Calculated properties

## Ti4Al3 (space group P6/mmm)
OFR2 results
density of states within about 0.2 eV of the Fermi level: 0.560 states/eV per atom